{"formula": "tetragonal Co2HfIn", "sg": "#123", "xc": "r2SCAN with spin–orbit coupling", "orbital moments (spins along c, In) [μB]": -0.001, "orbital moments (spins along a, In) [μB]": -0.004}
{"formula": "TaCo5", "sg": "Cmmm", "xc": "r2SCAN with spin–orbit coupling", "orbital moments (spins along b, Ta) [μB]": 0.012, "orbital moments (spins along c, Ta) [μB]": -0.011}